According to DFT-HSE06, Ca3ZnO4 (#6) has a volume of 15 Å³/atom.
According to r²SCAN+rVV10, Cd5S3SeTe (R3m) (remark: doubtful: it includes the strain energy of another functional's geometry) has a formation energy of -0.7 eV/atom.